Simulation summary

Formula, Case, Functional, Result
homogeneous gas reaction in which RhCl(PF3) oxidatively adds CH4 to afford RhH(CH3)Cl(PF3), -, ωB97X-D3(BJ), "first reactant's Hirshfeld charge on rhodium 0.35 e; bond distance d(C–H) (reactant 2, reacting bond) 1.10 Å; Mayer bond index for the C-H bond that reacts in the second reactant 1.00; net atomic charge of C in the second reactant from Hirshfeld analysis -0.17 e"
homogeneous gas reaction in which Rh(CH2CHCH2)(CO)2 oxidatively adds SiH2Cl2 to afford RhH(CH2CHCH2)(SiHCl2)(CO)2, -, ωB97X-D3(BJ), "first reactant's Hirshfeld charge on rhodium 0.16 e; bond distance d(Si–H) (reactant 2, reacting bond) 1.47 Å; Mayer bond index for the Si-H bond that reacts in the second reactant 0.94; net atomic charge of Si in the second reactant from Hirshfeld analysis 0.35 e"
gas-phase oxidative addition Rh(C2H4)(acac) + SiH4 → RhH(C2H4)(SiH3)(acac), acac: acetylacetonate, ωB97X-D3(BJ), "first reactant's Hirshfeld charge on rhodium 0.33 e; bond distance d(Si–H) (reactant 2, reacting bond) 1.48 Å; Mayer bond index for the Si-H bond that reacts in the second reactant 0.96; net atomic charge of Si in the second reactant from Hirshfeld analysis 0.29 e"
the gas-phase oxidative addition Rh(C2H4)2(acac) + SiH4 → RhH(C2H4)2(SiH3)(acac), acac: acetylacetonate, ωB97X-D3(BJ), "first reactant's Hirshfeld charge on rhodium 0.36 e; bond distance d(Si–H) (reactant 2, reacting bond) 1.48 Å; Mayer bond index for the Si-H bond that reacts in the second reactant 0.96; net atomic charge of Si in the second reactant from Hirshfeld analysis 0.29 e"
homogeneous gas reaction in which RhH(CO)3 oxidatively adds H2 to afford RhH3(CO)3, -, ωB97X-D3(BJ), first reactant's Hirshfeld charge on rhodium 0.07 e; hydrogen-hydrogen internuclear separation in the reacting bond of the second reactant 0.76 Å; MBO of the reacting H–H bond in reactant 2 1.00
the gas-phase oxidative addition RhCl(PF3)2 + CH3CH2I → Rh(C2H5)ClI(PF3)2, -, ωB97X-D3(BJ), "first reactant's Hirshfeld charge on rhodium 0.13 e; bond distance d(C–I) (reactant 2, reacting bond) 2.13 Å; Mayer bond index for the C-I bond that reacts in the second reactant 1.03; Hirshfeld partial charge on C at the reaction site of the second reactant -0.08 e"